| Compound | Case | Theory | Remark | gas-phase electronic contribution to the activation free energy at 25 °C [kJ/mol] | Continuum solvation correction ΔΔG_solv to the free-energy barrier at 25 °C [kJ/mol] | ΔZPE term of the free-energy barrier ΔG‡ at 25 °C [kJ/mol] | Thermal enthalpy term ΔH‡_therm of the Gibbs energy of activation at 25 °C [kJ/mol] | −TΔS‡ at 25 °C [kJ/mol] |
|---|---|---|---|---|---|---|---|---|
| NH₄⁺-assisted cleavage by F⁻ of the Ge–Si bond in a GeH₃-SiH₃ cluster representing SiGe in water | adduct-free direct pathway, 1 M etchant as a preformed complex, 3 added explicit waters | ωB97M-V/SMD//B3LYP-D4 | this method missed its lab check; rough, as its top isn't a saddle; ωB97M-V's barriers for Ge and SiGe are far above those from measured etch rates | 145.7 | -27.1 | -0.1 | 2.9 | 41.9 |
| Si-Si scission by OH⁻(aq) (Si model cluster: Si(OH)₃-SiH₂F) | plus 3 explicit H2O, etchant conc. 1 M, proceeding associatively | ωB97M-V/SMD//B3LYP-D4 | this method missed its lab check | 18.9 | 19.0 | -0.8 | -4.2 | 12.0 |
| aqueous oxidation of the Si-Ge bond of Si(OH)-Ge at a corner of a ten-atom cage cut from silicon and capped with H, as on a (111) face, with Si elsewhere (a cluster model of SiGe) by HO2⁻ | 1 M etchant, +3 explicit H2O, multi-step oxidation | ωB97M-V/SMD//B3LYP-D4 | this method missed its lab check; ωB97M-V's barriers for Ge and SiGe are far above those from measured etch rates | 23.4 | 9.7 | -0.1 | -3.0 | 10.2 |
| the aqueous cleavage of the Si-O bond of SiF3-OAl(OH)3⁻ (a cluster model of a silicate of Al) by HF | 3 further explicit waters, etchant at 1 mol/L, associative path | ωB97M-V/SMD//B3LYP-D4 | this method missed its lab check; the metal has fewer neighbors than in many solids, so may react far more easily than its film; the metal may hold too few waters; forms with a further bridge, which can be much lower, were left out | -0.2 | 34.4 | -1.2 | -0.5 | -0.7 |
| aqueous oxidation of the Si-B bond of Si(OH)3-BH3⁻ (a cluster model of boron-doped silicon) by HO2⁻ | 3 additional explicit water molecules, 1 M etchant, single-step oxidation | ωB97M-V/SMD//B3LYP-D4 | this method missed its lab check; continuum solvation is poor at so high a charge | 244.3 | -216.7 | 6.8 | 0.7 | 49.4 |
| oxidative attack of Cl₂ on the In–As bond of the In(OH)₂(H₂O)–AsH₂ cluster model of InAs in water | 1 M etchant, +3 explicit H2O, multi-step oxidation | ωB97M-V/SMD//B3LYP-D4 | this method missed its lab check; another path, with a much lower barrier, may be taken instead; rough, as its top isn't a saddle; the metal has fewer neighbors than in many solids, so may react far more easily than its film; the metal may hold too few waters; ωB97M-V's barriers on metals are below measured ones | 54.5 | -50.8 | 1.2 | -1.2 | 2.3 |
| ClO⁻-mediated Ge–H bond oxidation of the SiGe model cluster Ge(SiH₃)₃–H in aqueous solution | 3 additional explicit water molecules, 1 M etchant, single-step oxidation | ωB97M-V/SMD//B3LYP-D4 | this method missed its lab check; B3LYP-D4 and ωB97M-V disagree, so the saddle may be misplaced; only the oxidant's O transfer was searched, and its Cl transfer may be much faster; ωB97M-V's barriers for Ge and SiGe are far above those from measured etch rates | 58.2 | 11.7 | -5.0 | 4.4 | 43.9 |
| the aqueous cleavage of the Si-Si bond of SiH2(SiH3)-SiH3 (a cluster model of silicon) by water | 6 further explicit waters, in pure water, direct path with no adduct | ωB97M-V/SMD//B3LYP-D4 | this method missed its lab check | 188.0 | -109.2 | -2.5 | 1.8 | 41.2 |